Simulation summary

1. amorphous Zn0.48Sn0.32Si0.2O1.52: r2SCAN (remark: a learned potential made the glass) static dielectric constant 12.156
2. amorphous As0.42Te0.39Se0.19: r2SCAN (remark: a learned potential made the glass) static dielectric constant 20.894
3. amorphous Hf0.59Ta0.28Al0.13O2.075: r2SCAN (remark: a learned potential made the glass) static dielectric constant 16.594
4. amorphous Hf0.39La0.26Al0.24Ta0.11O1.805: r2SCAN (remark: a learned potential made the glass) static dielectric constant 19.179